[r2SCAN+U] SrCr2P4O14 (P-1, No. 2): compression modulus = 84 GPa
[r2SCAN] Ca5CuAg2 (Pbam): energy width ΔE of the hyperbolic window = 0.00 eV, mean imaginary part of the interband dielectric function from 800 to 2500 nm = 35